{"formula": "SnSSe", "sg": "P-3m1", "xc": "DFT (r2SCAN)", "DOS within ~0.2 eV of E_F [states/eV per atom]": 0.383}
{"formula": "P", "sg": "Cmce", "xc": "optB86b-vdW", "DOS within ~0.2 eV of E_F [states/eV per atom]": 0.028}
{"formula": "ZrTaN2", "sg": "P-6m2", "case": "on the lattice of ZrMoN2", "xc": "revPBE", "DOS within ~0.2 eV of E_F [states/eV per atom]": 0.449, "average v_F [10⁵ m/s]": 6.213}
{"formula": "tetragonal diplatinum silicide", "case": "+3.6% (110) biaxial strain, out-of-plane dimension fixed", "xc": "vdW-DF", "DOS within ~0.2 eV of E_F [states/eV per atom]": 0.289, "average v_F [10⁵ m/s]": 9.651, "strain-induced change in total energy [meV atom⁻¹]": 52.19, "average in-plane normal stress (+ tensile, − compressive) [GPa]": 12.50}
{"formula": "PbSi4CGe4", "sg": "Cm, No. 8", "xc": "PBEsol+SOC", "remark": "doubtful", "DOS within ~0.2 eV of E_F [states/eV per atom]": 0.081}
{"formula": "Ni5Al3", "sg": "Cmmm, No. 65", "case": "-3% (001) biaxial strain, out-of-plane dimension fixed", "xc": "DFT (LDA)", "remark": "doubtful: the k-mesh, or the interpolation on it, may be too coarse", "DOS within ~0.2 eV of E_F [states/eV per atom]": 0.441}
{"formula": "Cu3Sn", "sg": "Pmmn, No. 59", "case": "at 3 GPa", "xc": "DFT (LDA)", "DOS within ~0.2 eV of E_F [states/eV per atom]": 0.277}
{"formula": "V2N (divanadium nitride)", "sg": "P4_2/mnm, No. 136", "case": "at the lattice parameters of Ti2N", "xc": "DFT (PBEsol)", "DOS within ~0.2 eV of E_F [states/eV per atom]": 1.103}
{"formula": "TaTi3Si4", "sg": "Pmmm, No. 47", "case": "at 4.5 GPa", "xc": "DFT (PBE)", "DOS within ~0.2 eV of E_F [states/eV per atom]": 0.578}
{"formula": "Hf2ZrSe4Te2", "sg": "C2/m, No. 12", "case": "(100) biaxial strain, ε = +1.2%", "xc": "DFT (PBEsol)", "remark": "doubtful", "DOS within ~0.2 eV of E_F [states/eV per atom]": 0.174}
{"formula": "HfZr2V2N5", "sg": "R-3m, No. 166", "xc": "DFT (PBE)", "DOS within ~0.2 eV of E_F [states/eV per atom]": 0.503}
{"formula": "CoNiAl5", "sg": "Cm, No. 8", "xc": "DFT (r2SCAN)", "DOS within ~0.2 eV of E_F [states/eV per atom]": 0.467}